* rupture of the Si-O bond in Si(OH)3-OC(O)CH3, a deposited SiO2 cluster model, by HF2⁻ (aq), 3 further explicit waters, etchant at 1 mol/L, associative path: ωB97M-V/C-PCM//B3LYP-D4 (remark: this method missed its lab check) Gibbs energy barrier at 25 °C (largest rise from the reactants or any minimum reached first) 28.0 kJ/mol, log10 of the Eyring rate per bond in s⁻¹ (25 °C, 1 mol/L of etchant) 7.9